[PBEsol on HSE06 bands+SOC] TiPdGe (F-43m), +0.75% biaxial strain in the (110) plane: electron mobility at 300 K (mean over directions) = 102.0 cm²/(V s), electron mobility at 300 K (in the strained plane, on average) = 105.0 cm²/(V s), electron mobility at 300 K (normal to the strained plane) = 95.94 cm²/(V s), hole mobility at 300 K (mean over directions) = 93.41 cm²/(V s), hole mobility at 300 K (in the strained plane, on average) = 64.96 cm²/(V s), hole mobility at 300 K (normal to the strained plane) = 150.3 cm²/(V s)
[PBEsol on HSE06 bands+SOC] magnesium telluride (F-43m), -1% biaxial strain in the (111) plane: electron mobility at 300 K (mean over directions) = 445.4 cm²/(V s), electron mobility at 300 K (in the strained plane, on average) = 439.3 cm²/(V s), electron mobility at 300 K (normal to the strained plane) = 457.5 cm²/(V s), hole mobility at 300 K (mean over directions) = 44.45 cm²/(V s), hole mobility at 300 K (in the strained plane, on average) = 56.59 cm²/(V s), hole mobility at 300 K (normal to the strained plane) = 20.18 cm²/(V s)
[PBEsol on HSE06 bands+SOC] tetragonal SiS2 (I-42d), -0.5% uniaxial strain along [100]: electron mobility at 300 K (mean over directions) = 134.6 cm²/(V s), electron mobility at 300 K (along the stress) = 122.9 cm²/(V s), electron mobility at 300 K (across the stress, on average) = 140.5 cm²/(V s), hole mobility at 300 K (mean over directions) = 23.40 cm²/(V s), hole mobility at 300 K (along the stress) = 24.73 cm²/(V s), hole mobility at 300 K (across the stress, on average) = 22.73 cm²/(V s)
[PBEsol on HSE06 bands+SOC] aluminum antimonide (F-43m): electron mobility at 300 K (mean over directions) = 362.5 cm²/(V s), electron mobility at 300 K (in the strained plane, on average) = 362.5 cm²/(V s), electron mobility at 300 K (normal to the strained plane) = 362.5 cm²/(V s), hole mobility at 300 K (mean over directions) = 501.6 cm²/(V s), hole mobility at 300 K (in the strained plane, on average) = 501.6 cm²/(V s), hole mobility at 300 K (normal to the strained plane) = 501.6 cm²/(V s); vs lab value: electron mobility 200 cm²/(V s) (298 K), hole mobility 0.04 m²/(V s), or 400 cm²/(V s) (zincblende, 298 K)
[PBEsol on HSE06 bands+SOC] Al4P3Sb (Amm2), -1% uniaxial strain along [100]: electron mobility at 300 K (mean over directions) = 609.1 cm²/(V s), electron mobility at 300 K (along the stress) = 487.3 cm²/(V s), electron mobility at 300 K (across the stress, on average) = 670.0 cm²/(V s), hole mobility at 300 K (mean over directions) = 300.1 cm²/(V s), hole mobility at 300 K (along the stress) = 649.5 cm²/(V s), hole mobility at 300 K (across the stress, on average) = 125.5 cm²/(V s)
[PBEsol on HSE06 bands+SOC] CdZnS2 (P-4m2), +1.6% uniaxial strain along [001]: electron mobility at 300 K (mean over directions) = 407.2 cm²/(V s), electron mobility at 300 K (along the stress) = 412.9 cm²/(V s), electron mobility at 300 K (across the stress, on average) = 404.4 cm²/(V s), hole mobility at 300 K (mean over directions) = 43.35 cm²/(V s), hole mobility at 300 K (along the stress) = 41.56 cm²/(V s), hole mobility at 300 K (across the stress, on average) = 44.25 cm²/(V s)
[PBEsol on HSE06 bands+SOC] magnesium zinc oxide (Mg3ZnO4) (R-3m), -1% uniaxial strain along [0001]: electron mobility at 300 K (mean over directions) = 196.2 cm²/(V s), electron mobility at 300 K (along the stress) = 201.3 cm²/(V s), electron mobility at 300 K (across the stress, on average) = 193.6 cm²/(V s)
[PBEsol on HSE06 bands+SOC] AgBS2 (I-42d), -2% biaxial strain in the (001) plane: electron mobility at 300 K (mean over directions) = 319.8 cm²/(V s), electron mobility at 300 K (in the strained plane, on average) = 309.4 cm²/(V s), electron mobility at 300 K (normal to the strained plane) = 340.6 cm²/(V s), hole mobility at 300 K (mean over directions) = 64.45 cm²/(V s), hole mobility at 300 K (in the strained plane, on average) = 73.62 cm²/(V s), hole mobility at 300 K (normal to the strained plane) = 46.12 cm²/(V s)